| formula | symmetry | system | theory | remark | result |
|---|---|---|---|---|---|
| dissociative electron attachment to gas-phase AuCl(CO) producing AuCl⁻ and CO | - | - | CCSD(T)//ωB97X-D3(BJ) | not checked against measurements | E_th (thermochemical, 0 K) 0.12 eV |
| InGaZnO4 | P2/m | Hg substitutional on Ga (HgGa), ordered cations, spin moment of 1 μB in the 0 charge state and 0 μB in the -1 charge state | r2SCAN meta-GGA | - | mass-weighted displacement ΔQ between charge states 0 and -1 1.85 amu^½ Å; largest shift in atomic position between the relaxed 0 and -1 charge states 0.15 Å |
| polar o-phase (Pca21) Hf0.5Zr0.5O2 (111) film with 5 layers of metal ions and vacuum on both sides | - | c-axis polarization, alternating hafnium and zirconium planes, NH3 uptake of 3 per 45 Å² per side | r2SCAN on r2SCAN+rVV10 geometries | not checked against measurements | ΔE_bulk of the parent phase relative to the m-phase (P21/c) 54.6 meV per cation |
| the transition state of the gas-phase reaction HfCpCl3 + SiH3OH → Hf(OSiH3)CpCl2 + HCl | - | singlet path; second reactant: a molecular model of a lone silanol, in its smallest model; surface modeled: silica | ωB97X-D3(BJ) | - | breaking Hf–Cl bond length 2.87 Å; MBO of the breaking Hf–Cl bond 0.39; breaking H–O bond length 1.44 Å; MBO of the breaking H–O bond 0.18; Hf-O distance (forming bond) 2.04 Å; MBO of the forming Hf–O bond 0.73 |
| decomposition of adsorbed Al(CH3)3 to adsorbed Al(CH3)2 and adsorbed CH3 on Rh(111) with 6.0 preadsorbed Cl atoms per nm² | - | supercell area of 1.01 nm² | rev-vdW-DF2 | this method missed its lab check on clean surfaces' barriers; the layer rearranges into a higher form than its reference, and a lower one may exist | reaction barrier measured from the adsorbed reactant 0.03 eV; apparent activation barrier, referenced to the gas-phase reactant -1.49 eV; difference in gas-referenced transition-state energy between the covered and clean surfaces (covered − clean) 0.73 eV |
| 4-layer stack of H-MoTe2 in AbA BcB CaC BcB stacking | - | registry given bottom first, anions in caps | rev-vdW-DF2 with spin-orbit coupling | not checked against measurements | ΔV (electrostatic potential averaged over atomic sites, layer 2 − layer 1, counted from the bottom) -49.5 mV; ΔV (electrostatic potential averaged over atomic sites, layer 3 − layer 2, counted from the bottom) -55.0 mV; ΔV (electrostatic potential averaged over atomic sites, layer 4 − layer 3, counted from the bottom) 45.0 mV |
| amorphous Al2O3 with a surface fluorine density of 7.2 nm⁻² | - | surface F atom (bonded to Al; accepting an H bond from Br; 0.4 Å above the adsorbate-free surface's top heavy atom) beside intact adsorbed HBr, surface coverage 0.90 nm⁻² | r2SCAN+rVV10 | one small patch, and a learned potential made the glass; the surface is metastable, as it has a lower form; a bond of the surface opens | bonded F–Al distance 1.70 Å; r(H···A) as hydrogen-bond acceptor from Br–H 1.57 Å |
| amorphous SiO2 | - | one Ne atom, at one cell's bottleneck, in a ring of 7 Si and 7 O atoms, centred 2.26 Å from the nearest atom of the undisturbed glass, closest contact Ne to O 2.43 Å | r2SCAN+rVV10 | a learned potential made the glass | jump length across the barrier 4.2 Å; maximum displacement of any glass atom between the initial and final states of the hop 0.0 Å; E_m of that single hop from its higher-energy site (coarser settings) 0.37 eV; saddle-point energy of that single hop relative to its lower-energy endpoint (lower-precision settings) 0.42 eV |
| the gas-phase silylation Ir(Me-amd)(CO)2 + SiH4 → Ir(SiH3)(CO)2 + HMe-amd | - | HMe-amd: N,N'-dimethylacetamidine, Me-amd: N,N'-dimethylacetamidinate | ωB97X-D3(BJ) | - | Δ_rS(298 K, 1 bar) 45.1 J/(mol K); ZPE contribution to the enthalpy of reaction 9.5 kJ mol⁻¹ |
| amorphous InGaZnO_x (In/Ga/Zn molar ratio 4/1/1) | - | O atom (neighbours Ga at 1.91 Å (which has 5 O), Ga at 2.05 Å (4 O), In at 2.10 Å (5 O), In at 2.24 Å (6 O); 2.73 Å from the defect) at an O vacancy holding one H (charge 0; as H on metal; the missing O was bonded to 3 In and 1 Zn; nearest metals In at 1.9 Å, Ga at 1.9 Å, In at 2.5 Å, In at 3.0 Å and Zn at 3.0 Å) | LAK on r2SCAN geometries | a learned potential made the glass; the structure isn't a minimum in HSE06; it may ionize in a larger cell; this form is never the stable one in HSE06 | s-projected atomic spin population (PAW sphere) 0.004 electrons; α minus β p-electron population in the atom's PAW sphere 0.038 electrons |
| (0001) surface of β-Si3N4 covered with 6.0 F/nm² and 6.0 NH/nm² | - | reaction Si* + F* + Hhfac(g) → Si(hfac)* + HF(g) at a top Si atom (originally bonded to 3 N and 1 F), 1.50 nm² supercell | r2SCAN+rVV10 | not checked against measurements | ΔE_rxn for the ligand-uptake step 0.62 eV |
| the reaction Ru(dmbd)(CO)3* + O* → Ru(CH3C(CH)C(CH2)CH3)(CO)3* + OH* on Ru(0001) | - | dmbd: 2,3-dimethylbutadiene | harmonic transition-state theory on optB88-vdW//rev-vdW-DF2 | the same calculation in rev-vdW-DF2 missed its lab check on barriers; a ligand is bound by another atom than usual | base-10 logarithm of the per-site forward rate constant in s⁻¹ at 200 °C and unit coverages -6.1; base-10 logarithm of the per-site forward rate constant in s⁻¹ at 300 °C and unit coverages -2.6; base-10 logarithm of the per-site forward rate constant in s⁻¹ at 400 °C and unit coverages -0.1 |
| Si(100)-(2×1), with one H on each dimer atom | - | etch step (*Si)2(*SiH)SiCl + HF(g) → (*Si)2SiClF + *SiH2 (HF breaking the Si-Si dimer bond), 1.18 nm² cell | transition-state theory on HSE06-D3(BJ)//r2SCAN+rVV10 with a ωB97M-V cluster correction | r2SCAN+rVV10 missed its lab check on barriers | log base 10 of the number of barrier crossings per second per open site from the gas at 25 °C and 1 Torr -21.0; log base 10 of the number of barrier crossings per second per open site from the gas at 250 °C and 1 Torr -10.7; log base 10 of the number of barrier crossings per second per open site from the gas at 600 °C and 1 Torr -5.0; log base 10 of the per-second reaction rate constant of the adsorbed species at 25 °C -15.8; log base 10 of the per-second reaction rate constant of the adsorbed species at 250 °C -3.6; log base 10 of the per-second reaction rate constant of the adsorbed species at 600 °C 2.9 |
| α-GeSe | Pnma | Mg on Ge's site, with the pure elements as reservoirs | rev-vdW-DF2 with HSE06 band edges | not checked against measurements | defect formation energy with E_F halfway between the VBM and CBM -1.21 eV; most stable charge state with the Fermi level at midgap 0.00 e |
| CdTe | F-43m | O_Te at the perfect screw dislocation, Burgers vector 1/2⟨110⟩, line along ⟨110⟩, core structure: shuffle set, in the middle of a six-membered ring, one defect per 18.5 Å of line | r2SCAN meta-GGA | - | distance between oxygen and its closest atom in the bulk, charge 0 2.28 Å; Löwdin partial charge of O in the bulk for the 0 charge state -1.21 e; relaxation volume in the bulk, charge state 0 -53.8 Å3 |
| gas-phase reaction Ta(OMe)5 + H2 → TaH(OMe)4 + MeOH | - | - | transition-state theory on ωB97M-V//PBE0-D3(BJ) | not checked against measurements; the saddle lies below the separated products | log10 k_eff (s⁻¹) per molecule at 100 Pa co-reactant pressure and 200 °C -8.9; log10 k_eff (s⁻¹) per molecule at 100 Pa co-reactant pressure and 300 °C -6.7; log10 k_eff (s⁻¹) per molecule at 100 Pa co-reactant pressure and 400 °C -5.2 |
| gaseous SnH2(C2H4)⁺ | - | doublet, cation of: (ethylene)dihydridotin | ωB97X-D3(BJ) | - | ZPE correction 1.801 eV |
| thermal ALD of MoSi2 on Si-terminated tetragonal MoSi2(112) from MoBr4, then SiH3CH3 | - | doses: 10 Pa for 2 s then 100 Pa for 10 s, with 5 s purges | a mean-field microkinetic model on optB88-vdW//rev-vdW-DF2 (worse than guessing on published processes) | this model missed its lab check; growth from the precursor alone may be false; some by-products' volatility is assumed; saturation is unsure, as dense layers rebuild the surface; no growth of MoSi2, with solid MoC favoured; that may be false, as this functional puts deposition too far uphill; not yet steady | net Mo GPC at 200 °C 0.012 atoms/nm²; net Si GPC at 200 °C 0.00 atoms/nm² |
| rutile TiO2 supercell (8 formula units) containing 1 oxygen vacancy and 2 La substituting for Ti | - | lowest-energy configuration found, (110) film under +2% biaxial strain, space group P1, ideal rutile axes with a ≤ b, single domain, constant strain, 0 K | GGA-PBEsol | the same calculation in r2SCAN+rVV10 missed its lab check; the rutile cell is partly reconstructed; for one orientation of the dopants; undoped rutile TiO2 comes out much too soft | min. principal dielectric constant (static) 13.9; intermediate principal static relative permittivity 26.5; maximum principal static relative permittivity 49.3 |
| aqueous cleavage of the Si-N bond of Si(NHSiH3)2(OH)-NHSiH3 (a cluster model of silicon nitride) by water (helped by NH4⁺) | - | 3 additional explicit water molecules, 1 M etchant, associative mechanism | ωB97M-V/SMD//B3LYP-D4 | this method missed its lab check; the change with temperature is unreliable; ωB97M-V's Si-N barriers are far below those from measured etch rates | free energy of activation ΔG_act (80 °C, max. rise from reactants or any prior minimum) 95.6 kJ mol⁻¹; base-10 logarithm of the per-bond Eyring rate in s⁻¹ at 80 °C and an etchant concentration of 1 mol L⁻¹ -1.3 |
| gas-phase dissociative ionization e⁻ + Sn(CH2tBu)Cl3 → Sn(CH2tBu)Cl2⁺ + Cl + 2 e⁻ | - | - | PBE0-D3(BJ)//ωB97X-D3(BJ) | not checked against measurements | E_th (thermochemical, 0 K) 11.03 eV |
| NiCl2(10-14) with one added NiCl2 unit | - | reaction Ni* + 2 Cl* + PEt3(g) → NiCl2(PEt3)(g) at the added Ni atom (originally bonded to 4 Cl), 1.44 nm² cell | r2SCAN+rVV10 | not checked against measurements; a structure isn't fully relaxed; another spin state is close in energy | overall ΔE per removed atom -0.37 eV |
| the gas-phase reaction Mo(NtBu)2(NH2)2 → Mo(NtBu)2(NH2) + NH2 | - | - | PBE0-D3(BJ) | - | reactant Mo-N distance to the leaving group 1.961 Å; total Wiberg-Mayer bond index to the leaving ligand 0.91; relaxed force constant of the cleaved bond, before cleavage 329 N/m; Bader fragment charge of the leaving ligand before dissociation -0.49 e; electronic dissociation energy to unrelaxed fragments 381 kJ mol⁻¹ |
| m-HfO2 | - | Mo substitutional on Hf (MoHf), N↑ − N↓ equivalent to 1 μB at q = +1 and 2 μB at q = 0 | r2SCAN meta-GGA | such values missed their lab check | lattice relaxation energy in charge state +1, starting from the relaxed structure of charge state 0 0.89 eV; dimensionless Huang–Rhys coupling constant S for the defect relaxing in charge state +1 from its charge 0 geometry 18; effective harmonic phonon energy of the q = +1 potential energy curve in the +1/0 configuration coordinate diagram 41 meV; lattice relaxation energy in charge state 0, starting from the relaxed structure of charge state +1 0.95 eV; dimensionless Huang–Rhys coupling constant S for the defect relaxing in charge state 0 from its charge +1 geometry 20; effective harmonic phonon energy of the q = 0 potential energy curve in the +1/0 configuration coordinate diagram 41 meV |
| SiGe (F-43m) with Sb on 6.25% of the Ge sites (1.5×10²¹ cm⁻³) | - | ordered alloy, periodic array of neutral dopants, at the undoped r2SCAN lattice, no spin-orbit coupling | TASK on r2SCAN geometries | the same calculation in HSE06 missed its lab check | optical effective mass of the undoped host in the rigid-band approximation at the same electron concentration 0.383 m₀; unscreened plasma energy of the undoped host in the rigid-band approximation at the same electron concentration 2.30 eV |
| hydroxyl-bearing (111) face of In2O3 (bixbyite structure) with 3.4 OH per nm² in bridging sites | - | band of the bend of OH bonded to three In (the higher in wavenumber of 2 such; one mode per cell) at the reacting site before the step O-H* + MoO2Cl2 → O-MoO2Cl* + HCl, 1.8 nm² surface cell | GGA-PBEsol | not checked against measurements | surface-normal component of the infrared intensity per cell 1.0 km/mol |
| 3C-SiC | F-43m | Sr on Si's site | DD-RSH-CAM | - | zero-phonon transition energy for electron capture by the q = +1 defect 1.37 eV; Franck–Condon relaxation energy on electron trapping by the +1 charge state 0.39 eV; ⟨ħω⟩ (e⁻ capture, initial q = +1) 55 meV; S (Huang–Rhys, lower bound) for e⁻ capture at q = +1 7.1; classical barrier for nonradiative electron capture in the +1 charge state 0.60 eV; PL peak position for radiative electron capture by the +1 charge state 0.97 eV |
| gaseous Si(iPr)4 | - | name: tetraisopropylsilane | ωB97M-V without VV10//ωB97X-D3(BJ) | - | electric dipole moment 0.00 D |
| AlF3 in the amorphous phase | - | ligand transfer F* + HCl → Cl* + HF, which hands Cl to a top Al atom (originally bonded to 5 F), 1.39 nm² supercell | r2SCAN+rVV10 | one site of one small amorphous model | r(Cl-Al) at the TS, bond formed 2.42 Å; r(H-F) at the TS, bond formed 1.21 Å; r(H-Cl) at the TS, bond broken 1.50 Å; r(F-Al) at the TS, bond broken 1.80 Å; lower-bound estimate of the imaginary harmonic frequency at the transition state 311 cm^-1 |
| gas-phase reaction RuHBr2 → RuBr + HBr | - | - | transition-state theory on ωB97M-V//PBE0-D3(BJ) | not checked against measurements; the saddle lies below the separated products; unsure, as CCSD(T) disagrees; spin-orbit coupling is treated only roughly | log10 k∞ (s⁻¹) at 200 °C -4.3; log10 k∞ (s⁻¹) at 300 °C -0.7; log10 k∞ (s⁻¹) at 400 °C 1.9 |
| gaseous InFBr2 | - | - | ωB97M-V//r2SCAN+rVV10 | only r2SCAN+rVV10 has a lab check's verdict | ΔE_dim per dimer, negative when the dimer is bound -2.05 eV |
| a free-standing (100) film of 4 cation layers cut from cubic (Fm-3m) ZrO2 | - | bare | PBEsol on r2SCAN+rVV10 geometries | not checked against measurements | ΔE_bulk of the parent phase relative to the m-phase (P21/c) 143.3 meV per cation |